First-principles data

Task: estimate the HISS result for interstitial hydrogen close to the interface of amorphous Al2O3 with the (001) face of In2O3 in the bixbyite structure (1.3 Å deep on the bixbyite In2O3 side of interface 2, +1 charge state bonded to 1 O, -1 charge state bonded to 1 In) (remark: one site in one model; one charge is only metastable; its depth differs with its charge; the same calculation in HSE06 missed its lab check).
Answer: position of the +1/-1 defect level above the bixbyite In2O3 valence band maximum 4.52 eV